Computed values

r2SCAN+rVV10//rev-vdW-DF2 run on the reaction Ti(CH2)* → Ti* + CH2* on Si/Ti-terminated Ti5Si3(0001) (remark: the same calculation in rev-vdW-DF2 missed its lab check; run without spin, with rev-vdW-DF2's change with spin added; the program warned about an electronic state; the saddle has no imaginary mode on a rigid slab) finished: forward activation barrier from the adsorbed reactant = 0.06 eV
r2SCAN+rVV10//rev-vdW-DF2 run on SiBrCl₃(ads) → SiBrCl₂(ads) + Cl(ads) on HfSi(210) (Si termination, b < c < a setting) (remark: not checked against measurements) finished: ΔEr (each adsorbed species calculated separately) = -2.19 eV
r2SCAN with half a core hole run on a-InZnO (In:Zn = 1:2), O atom (neighbours Zn at 2.04 Å (which has 4 O), In at 2.12 Å (5 O), In at 2.16 Å (6 O), In at 2.25 Å (6 O)), defect-free, melt-quenched sample 1, broadened by 1 eV, energy scale aligned to the experimental peak of ZnO (remark: such values missed their lab check; a learned potential made the glass) finished: oxygen K-edge XAS onset (0.25 Mb cross-section threshold) = 531.51 eV, center of gravity of the O K-edge absorption from 528 to 548 eV = 538.40 eV, energy of the 1st of 2 peaks in the oxygen K-edge X-ray absorption spectrum = 534.7 eV, E_peak (O K-edge XAS, 2nd of 2 peaks) = 538.1 eV
DFT-PBEsol run on strontium and titanium co-doped GaN, rocksalt phase, at 4.17% and 4.17% of the cation sites, respectively, zero pressure, one Ga₄₄Sr₂Ti₂N₄₈ SQS (remark: the same calculation in r2SCAN+rVV10 missed its lab check) finished: energy relative to the wurtzite-type (B4) structure = 742.9 meV per formula unit